DFT results

- BAs, freestanding sheet: GFN1-xTB (tight binding) softest optical mode frequency at q = 0 (negative if unstable) -190.0 cm-1
- tetragonal YPaO₄ [I4₁/amd, no. 141], (001) biaxial strain, ε = +1.5%: r²SCAN+D3(BJ) softest optical mode frequency at q = 0 (negative if unstable) 134.2 cm-1, ⟨ε_∞⟩ 5.014, n_avg (long-wavelength limit, mean over directions) 2.239, birefringence Δn (n_e − n_o) 0.028
- orthorhombic Cd₂HgF₆ [Immm, no. 71]: DFT-LDA softest optical mode frequency at q = 0 (negative if unstable) 79.51 cm-1
- 312 MAX phase Ti₃C₂Ge: MACE-MPA-0 (machine-learned potential) softest optical mode frequency at q = 0 (negative if unstable) 77.49 cm-1
- K2NiF4-type Ba₂PbO₄, [001], [110] shear strain component = +1.8%: PET-OMAD-S (machine-learned potential) softest optical mode frequency at q = 0 (negative if unstable) 60.24 cm-1
- rhombohedral SnSb₂O₄ [R3̄m, no. 166]: PBE+D3(BJ) softest optical mode frequency at q = 0 (negative if unstable) -163.8 cm-1
- monoclinic ThZr₂O₆ [C2/m, no. 12]: GGA-PBEsol softest optical mode frequency at q = 0 (negative if unstable) 107.5 cm-1, ⟨ε_∞⟩ 4.529, n_avg (long-wavelength limit, mean over directions) 2.128
- trigonal InGaAlP₃ [P3m1, no. 156]: GGA-PBEsol softest optical mode frequency at q = 0 (negative if unstable) 40.55 cm-1
- B4NPAs2 [R3m]: PET-MAD-S 1.6 (machine-learned potential) softest optical mode frequency at q = 0 (negative if unstable) 124.6 cm-1
- trigonal Li₃LaBi₂ [P3̄m1, no. 164], (0001) biaxial strain, ε = +2%: GGA-PBEsol softest optical mode frequency at q = 0 (negative if unstable) 62.46 cm-1
- rhombohedral BeCd₃Zn₃Se₇ [R3m, no. 160]: PET-OMAD-S (machine-learned potential) softest optical mode frequency at q = 0 (negative if unstable) 23.51 cm-1
- orthorhombic Au₂SiP₂ [Cmcm, no. 63]: GGA-PBE softest optical mode frequency at q = 0 (negative if unstable) -92.65 cm-1
- rock-salt CsCl [Fm-3m], -2% uniaxial strain along [110]: GGA-PBEsol softest optical mode frequency at q = 0 (negative if unstable) 96.50 cm-1, ⟨ε_∞⟩ 2.514 [measured: unstrained CsCl (Pm-3m): electronic permittivity 2.69]
- rhombohedral HfZr₂Ti₂N₅ [R3̄m, no. 166]: SevenNet-l3i5 (machine-learned potential) softest optical mode frequency at q = 0 (negative if unstable) 78.65 cm-1
- tetragonal TiTaRu₂ [P4/mmm, no. 123], under an applied pressure of 8 GPa: GGA-PBEsol softest optical mode frequency at q = 0 (negative if unstable) 138.4 cm-1
- rhombohedral LiBiO₃ [R3̄c, no. 167]: MACE-MPA-0 (machine-learned potential) softest optical mode frequency at q = 0 (negative if unstable) -131.8 cm-1
- monoclinic Ta₂Nb₂AsP₃ [C2, no. 5]: PET-OMAD-S (machine-learned potential) softest optical mode frequency at q = 0 (negative if unstable) 105.2 cm-1
- Ge3Si5 [Amm2]: GFN1-xTB (tight binding) softest optical mode frequency at q = 0 (negative if unstable) 65.80 cm-1
- Sb₂Te₃, freestanding sheet: r²SCAN softest optical mode frequency at q = 0 (negative if unstable) 45.04 cm-1
- tetragonal YCd₄SbO₄ [P4/mmm, no. 123]: PET-OMAD-S (machine-learned potential) softest optical mode frequency at q = 0 (negative if unstable) 45.09 cm-1
- YInSi2O7 [C2]: GGA-PBE softest optical mode frequency at q = 0 (negative if unstable) 104.5 cm-1
- trigonal LiInTe₂ [P3m1, no. 156], (0001) biaxial strain, ε = +2.25%: GGA-PBEsol softest optical mode frequency at q = 0 (negative if unstable) 32.14 cm-1
- hexagonal CsMgCl₃ [P6₃/mmc, no. 194], -4.5% biaxial (0001) strain at constant perpendicular cell length: GGA-PBE softest optical mode frequency at q = 0 (negative if unstable) 36.54 cm-1
- trigonal HgZnSSe [P3m1, no. 156], (0001) biaxial strain, ε = -0.8%: GGA-PBEsol softest optical mode frequency at q = 0 (negative if unstable) 16.39 cm-1
- SnMgSe2 [R-3m]: PET-OMat-S (machine-learned potential) softest optical mode frequency at q = 0 (negative if unstable) 56.67 cm-1
- trigonal Si₂GeSn [P3m1, no. 156], (0001) biaxial strain, ε = +2%: GFN1-xTB (tight binding) softest optical mode frequency at q = 0 (negative if unstable) 41.06 cm-1
- Na2TaNbO6 [Fm-3m]: GGA-PBE softest optical mode frequency at q = 0 (negative if unstable) -128.7 cm-1
- GeTiO3 [R-3]: MACE-MPA-0 (machine-learned potential) softest optical mode frequency at q = 0 (negative if unstable) 79.06 cm-1
- Ga4P2AsSb [R3m]: PBEsol+D3(BJ) softest optical mode frequency at q = 0 (negative if unstable) 40.12 cm-1
- WNi [P4/mmm]: GGA-PBE softest optical mode frequency at q = 0 (negative if unstable) 165.9 cm-1
- tetragonal TaAl [P4/mmm, no. 123]: r²SCAN softest optical mode frequency at q = 0 (negative if unstable) 225.5 cm-1
- R8 Si [R-3], -1% biaxial strain in the (0001) plane: SevenNet-0 (machine-learned potential) softest optical mode frequency at q = 0 (negative if unstable) 107.4 cm-1